Calculated properties

When the reaction Ru(dmpd)* + H2 → RuH* + Hdmpd on amorphous SiO2 with 4.1 OH per nm², carrying the product of O-H* + Ru(dmpd)2 → O-Ru(dmpd)* + Hdmpd (1.45 nm² supercell, gas pressure 10 Pa) is calculated with transition-state theory on HSE06-D3(BJ)//r2SCAN+rVV10 (remark: not checked against measurements; a spin crossing wasn't calculated; one patch of a glass that a learned potential made; the precursor's own reaction is doubtful; the product can fall back, so it assumes a further step that takes 1 s; the slab has a lower form), the log10 of the net rate per site in s⁻¹ at 150 °C, ignoring competing reactions is -7.4, the log10 of the net rate per site in s⁻¹ at 250 °C, ignoring competing reactions is -8.0, the log10 of the net rate per site in s⁻¹ at 350 °C, ignoring competing reactions is -8.0 and the log10 of the net rate per site in s⁻¹ at 450 °C, ignoring competing reactions is -5.7. When an O atom (bonded to 2 In and 1 Zn at 1.97 to 2.10 Å) in low-density non-crystalline InGaZnO4 (mass density 5.24 g/cm³) (pristine structure from quench run 4) is calculated with HSE06 on r2SCAN geometries (remark: such values missed their lab check; a learned potential made the glass; the sign means little, as η is near 1), the C_Q (e²qQ/h) of ¹⁷O is 5.07 MHz.